DFT results

Cd4Te3Se [P6_3mc] | bond-order (force field) | ΔH_mix relative to CdTe (P63mc) and CdSe (P63mc) 6.381 meV per atom
Cd8Te3Se5 [Cm] | r2SCAN (remark: doubtful: it includes the strain energy of another functional's geometry) | ΔH_mix relative to CdTe (P63mc) and CdSe (P63mc) 10.68 meV per atom